First-principles data

We ran r2SCAN on ordered Ga<sub>0.5</sub>Al<sub>0.5</sub>P in #160 and found that its net magnetic moment μ is 0.0 μB/atom.

When the uranium zirconium carbide UZr<sub>3</sub>C<sub>4</sub> in #139 is calculated with r2SCAN, the net magnetic moment μ is 0.0 μB/atom.

We ran r2SCAN on the osmium aluminum silicide Os<sub>2</sub>AlSi in #51 and found that its net magnetic moment μ is 0.0 μB/atom.

When Li<sub>2</sub>CdSiO<sub>4</sub> in #82 is calculated with r2SCAN+rVV10, the net magnetic moment μ is 0.0 μB/atom.

When the scandium nickel carbide ScNiC<sub>2</sub> in #129 is calculated with r2SCAN, the net magnetic moment μ is 0.0 μB/atom.

When the scandium osmium telluride Sc<sub>6</sub>OsTe<sub>2</sub> in #189 is calculated with r2SCAN, the net magnetic moment μ is 0.0 μB/atom.

When CsBiOBr2 in P4/mmm is calculated with rev-vdW-DF2, the net magnetic moment μ is 0.0 μB/atom.

When Ca3TlN in #194 is calculated with r2SCAN+rVV10, the net magnetic moment μ is 0.0 μB/atom.